Calculated properties

Compound, Space group, System, Functional, γ_surf [J m-2]
Co3Al4(0001) surface, "R-3m, #166", -, r²SCAN, 1.8
ScZr3Fe2Al6(10-14) surface, "R3m, #160", -, r²SCAN, 1.9
wurtz-kesterite Ag2ZnSiS4(10-2) surface, -, -, r²SCAN, 0.4
LuCuZnSe3, R3m, (10-17) surface, r²SCAN, 0.5